DFT results

ωB97M-V//r2SCAN+rVV10 gives the reaction O-H* + HfCl4 → O-HfCl3* + HCl at a full inhibitor layer of trimethoxy(propyl)silane (bound by Si(nPr)(OMe)3 + H* → SiC5H13O2* + CH4O; 2.8 per nm²), less one molecule per cell, on amorphous SiO2 with 4.1 OH per 100 Å² of surface (surface cell area 1.45 nm²) (remark: not checked against measurements; an unconfirmed saddle; one patch of a glass that a learned potential made; the slab has a lower form) a transition-state energy (relative to the separated reactants) of -0.84 eV, an activation barrier (from the adsorbed state) of 0.53 eV and a shift of the transition-state energy by the inhibitor (inhibited less uninhibited surface, each at its best site) of -0.12 eV.